Computed values

Formula & Symmetry & System & Method & Remark & Result \\
\hline
BaPbZr2O6 & Cm & N substituting for O (site 2 of 4), 1 in 24 & PBEsol & - & total spin moment per cell 1 μ_B; highest spin magnetic moment among all atomic sites 0.593 μ_B \\
Cu₂GeS₂Se & Imm2, no. 44 & - & r2SCAN+D3(BJ) & - & computed E_gap 0.0 eV \\
LaCo₂Ga₅(1 0 0) surface & Immm, no. 71 & 9.9 Å film & PBEsol & - & surface energy 1.4 J m⁻² \\
Ag₃BiO₄ & P4̄3n, no. 218 & - & vdW-DF3-opt2 & - & near-Fermi-level density of states (DOS, window half-width ≈ 0.4 eV) 0.461 states/eV per atom \\
La2Pd4Ge3As & P4mm & neutral La vacancy (next to 8 Ge and 8 Pd), 30-atom cell, from the pure elements & PET-OMAD-S (machine-learned potential) & - & formation energy 4.1 eV \\
ScHfTe₄ & P2/m, no. 10 & - & HSE06+D3(BJ) & doubtful: it includes the strain energy of another functional's geometry & formation energy per atom -1.0 eV per atom \\
CaIn₆Ga & P4/mmm, no. 123 & - & HSE06 & - & near-Fermi-level density of states (DOS, window half-width ≈ 0.4 eV) 0.384 states/eV per atom \\
LaPd₄In₂ & - & thin (101)-oriented layer, about 9 Å thick (on the ordered crystal's own axes), with Cd for the outermost In & PBEsol & - & near-Fermi-level density of states (DOS, window half-width ≈ 0.2 eV) 0.570 states/eV per atom \\